Calculated properties

crystal; case; functional; remark; G(product complex) − G(separated reactants) at 25 °C [kJ mol⁻¹]
H2PO4⁻-assisted hydrolysis of the Si–O bond in Si(OH)2F-OSi(OH)3 (SiO2 cluster model) in aqueous solution; with 3 extra explicit water molecules and 1 M etchant, via an associative route; PBE0-D3(BJ)/SMD//B3LYP-D4; this method missed its lab check; -12.9
H2F3⁻-mediated Si–N bond breaking in the Si(OH)3-N(SiH3)2 cluster model of silicon nitride in water; with 3 extra explicit water molecules and 1 M etchant, via an associative route; r2SCAN-D4/SMD//B3LYP-D4; this method missed its lab check; -34.9
water-induced Si–C bond rupture in a low-κ organosilicate modeled as a SiF3-CH3 cluster in aqueous solution; microsolvated by 4 additional waters, in pure water, associative channel; LC-ωPBE-D3(BJ)/SMD//B3LYP-D4; this method missed its lab check; -56.2
reaction SiF3-SiH3 + OH⁻ (Si-Si cleavage, aqueous, Si cluster model); with 3 extra explicit water molecules and 1 M etchant, via an associative route; DLPNO-CCSD(T)/CBS//B3LYP-D4 plus ωB97M-V/SMD solvation; this method missed its lab check; -181.4
the aqueous cleavage of the Si-N bond of Si(NHSiH3)2F-NHSiH3 (a cluster model of silicon nitride) by water; 3 further explicit waters, in pure water, associative path; ωB97M-V/SMD//B3LYP-D4; this method missed its lab check; -24.2
F⁻-assisted aqueous reaction Si(NH2)3-NHSiH3 + H2O (Si–N cleavage, silicon nitride cluster model); with 3 extra explicit water molecules and 1 M etchant, via an associative route; r2SCAN-D4/SMD//B3LYP-D4; this method missed its lab check; -21.6
the aqueous cleavage of the Si-F bond of Si(OSiH3)2(OH)-F (a cluster model of fluorinated SiO2) by water; 3 further explicit waters, in pure water, associative path; ωB97M-V/C-PCM//B3LYP-D4; this method missed its lab check; 36.2
Ge–H bond-breaking reaction between the OH⁻ anion and the Ge model cluster GeH(GeH3)(OH)-H with water as solvent; with 3 extra explicit water molecules and 1 M etchant, via an associative route; ωB97M-V/SMD//B3LYP-D4; this method missed its lab check; 1.5
the aqueous cleavage of the Ge-O bond of Ge(OH)3-OGeH3 (a cluster model of GeO2) by H2O2 (keeping its O-O bond); 3 further explicit waters, etchant at 1 mol/L, associative path; LC-ωPBE-D3(BJ)/SMD//B3LYP-D4; this method missed its lab check; 45.4
cleavage of the Ge–O bond by HF in water for the GeCl(OH)2-OGeH3 cluster model of GeO2; with 3 extra explicit water molecules and 1 M etchant, via an associative route; LC-ωPBE-D3(BJ)/SMD//B3LYP-D4; this method missed its lab check; 14.3
aqueous cleavage of the Al-O bond of Al(OH)2(H2O)-OSi(OH)3 (a cluster model of a silicate of Al) by NH2OH (by its O); plus 3 explicit H2O, etchant conc. 1 M, route beginning with attachment of the incoming group to the metal; ωB97M-V/C-PCM//B3LYP-D4; "this method missed its lab check; includes the metal's uptake of water; the metal may hold too few waters; forms with a further bridge, which can be much lower, were left out"; -9.1
aqueous cleavage of the In-O bond of [In(OH)3-OSi(OH)3]⁻ (a cluster model of a silicate of In) by HF with H3O⁺; extra explicit H2O: 3, etchant: 1 mol/L, preassociated, pathway: metal binds incoming ligand first; ωB97M-V/C-PCM//B3LYP-D4; "this method missed its lab check; includes the metal's uptake of water; the metal may hold too few waters; forms with a further bridge, which can be much lower, were left out"; -105.6
breaking of the Si–N bond by an aqueous OH⁻ ion in a Si(OSiH3)2(NH2)-NHSiH3 cluster representing silicon oxynitride; with 3 extra explicit water molecules and 1 M etchant, via an associative route; ωB97M-V/C-PCM//B3LYP-D4; this method missed its lab check; -15.9
cleavage of the Si–Ge bond by aqueous F⁻ in the Si(GeH3)2F-GeH3 cluster model of SiGe; with 3 extra explicit water molecules and 1 M etchant, via an associative route; ωB97M-V/SMD//B3LYP-D4; this method missed its lab check; -73.8
the aqueous cleavage of the Si-O bond of SiF3-OPO(OH)2 (a cluster model of phosphosilicate glass) by HF with H3O⁺; 3 further explicit waters, etchant at 1 mol/L, its parts already together, associative path; ωB97M-V/C-PCM//B3LYP-D4; this method missed its lab check; 2.3
the aqueous cleavage of the Si-Si bond of SiH2(SiH3)-SiH3 (a cluster model of silicon) by NH2O⁻; 3 further explicit waters, etchant at 1 mol/L, associative path; PBE0-D3(BJ)/SMD//B3LYP-D4; this method missed its lab check; -36.8
aqueous Ge-O scission with HF2⁻ as the etching species (Ge(OH)3-OGe(OH)3 cluster for GeO2); with 3 extra explicit water molecules and 1 M etchant, via an associative route; ωB97M-V/C-PCM//B3LYP-D4; this method missed its lab check; 4.1
aqueous cleavage of the B-O bond of B(OH)2-OSi(OH)3 (a cluster model of borosilicate glass) by water (helped by H2PO4⁻); with 3 extra explicit water molecules and 1 M etchant, via an associative route; LC-ωPBE-D3(BJ)/SMD//B3LYP-D4; this method missed its lab check; -1.8
HF2⁻-mediated Si–N bond breaking in the Si(NH2)2F-NHSiH3 cluster model of silicon nitride in water; no further explicit waters, etchant at 1 mol/L, associative path; LC-ωPBE-D3(BJ)/SMD//B3LYP-D4; "this method missed its lab check; with so few waters the separated reactants lie too high, so the etchant seems too reactive"; -35.6
the aqueous cleavage of the Si-N bond of Si(NH2)2(OH)-NHSiH3 (a cluster model of silicon nitride) by acid hydrolysis with H3O⁺; no further explicit waters, etchant at 1 mol/L, associative path; ωB97M-V/C-PCM//B3LYP-D4; "this method missed its lab check; with so few waters the separated reactants lie too high, so the etchant seems too reactive"; -135.0
oxidative attack of H2O2 on the Ge–Si bond of the Ge(SiH3)(OH)2–SiH3 cluster model of SiGe in water; 1 further explicit water, etchant at 1 mol/L, multistep oxidation; LC-ωPBE-D3(BJ)/SMD//B3LYP-D4; this method missed its lab check; -433.7
breaking of the Ti-O bond by aqueous F⁻ in titanium silicate modeled as the cluster Ti(OH)3-OSi(OH)3; plus 3 explicit H2O, etchant conc. 1 M, route beginning with attachment of the incoming group to the metal; LC-ωPBE-D3(BJ)/SMD//B3LYP-D4; "this method missed its lab check; includes the metal's uptake of water; the metal may hold too few waters; forms with a further bridge, which can be much lower, were left out"; 2.6
reaction SiH(OH)2-SiH3 + OH⁻ (Si-Si cleavage, aqueous, Si cluster model); with 3 extra explicit water molecules and 1 M etchant, via an associative route; r2SCAN-D4/SMD//B3LYP-D4; this method missed its lab check; -123.8
Si–O bond cleavage in Si(OH)3-OSn(OH)3 (tin silicate cluster model) by HF with H3O⁺ in aqueous solution; extra explicit H2O: 3, etchant: 1 mol/L, preassociated, mechanism: associative; LC-ωPBE-D3(BJ)/SMD//B3LYP-D4; "this method missed its lab check; includes the metal's uptake of water; the metal may hold too few waters; forms with a further bridge, which can be much lower, were left out"; -52.4
the aqueous cleavage of the Si-Ge bond of SiH2F-GeH3 (a cluster model of SiGe) by HF2⁻; 3 further explicit waters, etchant at 1 mol/L, associative path; DLPNO-CCSD(T)/CBS//B3LYP-D4 plus ωB97M-V/SMD solvation; this method missed its lab check; -105.9
Si–O bond scission in aqueous Si(OSiH3)(OH)F-OSiH3, a molecular model of SiO2, by H2O with the aid of H3PO4; with 3 extra explicit water molecules and 1 M etchant, via an associative route; LC-ωPBE-D3(BJ)/SMD//B3LYP-D4; this method missed its lab check; 26.7
aqueous cleavage of the Si-Si bond of Si(SiH3)(CH3)(OH)-SiH3 (a cluster model of silicon with carbon) by HF2⁻; with 3 extra explicit water molecules and 1 M etchant, via an associative route; PBE0-D3(BJ)/SMD//B3LYP-D4; this method missed its lab check; -76.2
Si–N bond cleavage in Si(NH2)2F-NHSiH3 (a silicon nitride cluster model) by HF2⁻ with NH4⁺ in aqueous solution; extra explicit H2O: 3, etchant: 1 mol/L, preassociated, mechanism: associative; PBE0-D3(BJ)/SMD//B3LYP-D4; this method missed its lab check; -92.6
H2SO4-aided reaction of Si(OH)3-NH2 (SiN cluster model) with liquid water to break the Si-N bond; extra explicit H2O: 3, etchant: 1 mol/L, preassociated, mechanism: associative; ωB97M-V/C-PCM//B3LYP-D4; this method missed its lab check; -95.1
Si–O bond scission in aqueous SiF3-OSi(OH)3, a molecular model of SiO2, by H2O with the aid of H3PO4; with 3 extra explicit water molecules and 1 M etchant, via an associative route; PBE0-D3(BJ)/SMD//B3LYP-D4; this method missed its lab check; 16.8
reaction Si(SiH3)(OH)F-SiH3 + HF2⁻ (Si-Si cleavage, aqueous, Si cluster model); with 3 extra explicit water molecules and 1 M etchant, via an associative route; ωB97M-V/C-PCM//B3LYP-D4; this method missed its lab check; -132.0
aqueous cleavage of the Hf-O bond of Hf(OH)3-OTi(OH)3 (a cluster model of doped or mixed HfO2) by F⁻; plus 3 explicit H2O, etchant conc. 1 M, route beginning with attachment of the incoming group to the metal; PBE0-D3(BJ)/SMD//B3LYP-D4; "this method missed its lab check; includes the metal's uptake of water; the metal may hold too few waters; forms with a further bridge, which can be much lower, were left out"; -30.0